Computed values

According to DFT (r2SCAN), an O atom (bonded to 2 Ga and 1 Zn; 3.61 Å from the defect) at an O vacancy holding one H (charge +1; as H on metal; the missing O was bonded to 2 In and 1 Ga; nearest metals Ga at 1.9 Å, In at 2.4 Å, In at 2.9 Å, Zn at 3.3 Å and Zn at 4.0 Å) in amorphous InGaZnO4 of low density (4.75 g/cm³) (remark: such values missed their lab check; a learned potential made the glass) has a ¹⁷O C_Q of 5.44 MHz and a quadrupolar asymmetry parameter η_Q of 0.64.